Computed values

According to DFT-LDA, a Zr4CN3(11-20) slab (space group P-3m1) (8.0 Å thin film) has a density of states within about 0.2 eV of the Fermi level of 0.604 states/eV per atom. At the TM level, hafnium tantalum tungsten silicide (Hf2TaWSi2) (space group Pmn21) shows a density of states within about 0.4 eV of the Fermi level of 0.264 states/eV per atom. According to DFT (r2SCAN), the (10-10) surface of LiSnS2 (space group R-3m) (4.3 Å film) (remark: doubtful: a label or description may not fit the structure that was computed) has an electron affinity of 4.56 eV. At the hybrid DFT (HSE06) level, cesium mercury indium selenide (CsHg2InSe4) (space group I222) shows a calculated widest gap near the Fermi level of 2.465 eV and a calculated gap between filled and empty levels of 2.465 eV. At the AM05 level, the neutral Ti_W defect in titanium tungsten phosphide (TiWP2) (space group P-3m1) (36 atoms/cell) shows a density of states within about 0.4 eV of the Fermi level of 0.498 states/eV per atom. At the DFT (r2SCAN) level, intermetallic LaPdAuIn (space group R3m) shows a density of states within about 0.4 eV of the Fermi level of 0.542 states/eV per atom. At the hybrid DFT (HSE06) level, the Cu_Ni defect in nickel indium telluride (NiIn2Te4) (space group I-4) (1-in-5 replacement) shows a density of states within about 0.4 eV of the Fermi level of 0.337 states/eV per atom. According to DFT (r2SCAN), intermetallic Ca2YGa6 (space group P6/mmm) (remark: doubtful: it includes the strain energy of another functional's geometry) has a formation energy of -0.60 eV per atom. At the WC level, the neutral v_F defect (3-fold site) in K3SiF7 (space group P4/mbm) (44 atoms/cell) (remark: doubtful: differences from other cells or methods may come from unequal k-meshes, smearings or other settings) shows a largest spin moment on one atom of 0.541 μB. According to TPSSh, Y2Sc2GaN5 (space group R3m) has a calculated widest gap near the Fermi level of 1.020 eV and a calculated gap between filled and empty levels of 1.020 eV. According to DFT (r2SCAN), a SnPb2SSe2(11-20) slab (space group P-3m1) (6.3 Å thin film) has a surface energy of 0.55 J/m². At the r2SCAN+D3(BJ) level, the Ag_Zn defect in Al2ZnSe3Te (space group P1) (1-in-5 replacement) shows a net spin moment of the cell of 1 μB and a largest spin moment on one atom of 0.283 μB.